First-principles data

PBEsol, Reuss's bound at 300 K predicts that Ag₂Al (space group Pnma, #62) has a PBEsol-calculated K_Reuss at 300 K of 105.4 GPa. Boltzmann equation in r²SCAN predicts that KLa₂PaO₆ (space group P-3m1, #164) (temperature: 300) has a Tr(κL)/3 at 300 K from DFT (r2SCAN) and the Boltzmann transport equation of 4.69 W m-1 K-1. r²SCAN+rVV10 gives FeGa₄As₄Se (space group Cm, #8) a ρ_calc of 5.27 g/cc and a cohesion energy of 3.58 eV/atom. r²SCAN predicts that lithium azide (LiN₃) (space group C2/m, #12) has a ρ_calc of 1.90 g/cc, a signed distance to the hull of all other phases (positive above) of 52 meV per atom and a cohesion energy of 4.15 eV/atom. Measurements on it find a density of 1.83 g/cm³ (298 K). HSE06 gives Ag₂GaSe₂Br (space group I-4m2, #119) a calculated direct gap Eg^dir of 1.13 eV, a ρ_calc of 5.42 g/cc and a signed distance to the hull of all other phases (positive above) of 33 meV per atom. PBEsol predicts that V₆OsPd (space group Pm-3, #200) has a λ⟨ω²⟩ of 217 meV² and an ω_log of 24.7 meV. r²SCAN+D4 gives CuSbCl₄ (space group I4₁/a, #88) a ρ_calc of 4.07 g/cc and a signed distance to the hull of all other phases (positive above) of 91 meV per atom. HSE06 predicts that LiBiSe₂ (space group R-3m, #166) has a calculated band gap of 1.54 eV. r²SCAN predicts that Na3InAl2F12 (space group C2) has a volume per atom of 14.1 Å³ per atom. r²SCAN+rVV10 gives TiS (space group P63/mmc) a ρ_calc of 4.52 g/cc, a signed distance to the hull of all other phases (positive above) of 66 meV per atom, a cohesion energy of 5.63 eV/atom and a D(EF) of 0.68 per eV per atom. When TiS (P63/mmc) is measured, the density is 4.46 g/cm³. r²SCAN gives Ag₃V₅O₁₄ (space group P31m, #157) a formation energy per atom of -1.99 eV/atom. r²SCAN+rVV10 predicts that triclinic IrTe2 (space group P-1) has a net spin moment of 0.00 Bohr magnetons per atom. r²SCAN+rVV10 predicts that InGa₃AsP₃ (space group Amm2, #38) has a formation energy per atom of -0.41 eV/atom. isotropic Eliashberg theory in PBEsol, with spin-orbit coupling gives BaPtSb (space group P-6m2, #187) an isotropic Eliashberg Tc with SOC of 3.5 K. the Bethe-Salpeter equation (on r²SCAN's bands) gives RbP4O6Br (space group P6/mmm) a BSE binding energy of the lowest singlet exciton of 0.637 eV, a splitting between the lowest singlet and the lowest bright exciton of 0.000 meV, an offset above S1 of the lowest singlet exciton that is not optically dark of 0.000 meV, a total oscillator strength of the lowest bright exciton of 5.93 per nm³ and an oscillator strength f of the lowest-energy bright exciton, maximized over light polarization of 8.9 per nm³. r²SCAN+rVV10 gives LiBe₂F₅ (space group C222₁, #20) a net spin moment of 0.00 Bohr magnetons per atom.